DFT results

When CaFe₄Sb₁₂ (Im-3) is calculated with PBE, the a-axis length is 9.195 Å. As measured, CaFe4Sb12 (Im-3) has a = 9.162 Å (filled skutterudite).

When tetragonal lead titanate (P4mm) is calculated with PBEsol, the a-axis length is 3.875 Å, the mass per unit volume is 7.997 g cm⁻³, the ⟨dNN⟩ is 1.999 Å, the shortest center-to-vertex distance in the Pb coordination polyhedron is 2.509 Å and the longest Pb–neighbour distance in the first coordination sphere is 2.782 Å. Experimentally, PbTiO3 (P4mm) has a = 3.902, c = 4.156 Å (tetragonal perovskite, single crystal, 298 K, neutron diffraction) and a density of 7.9 g/cm³ (single crystal).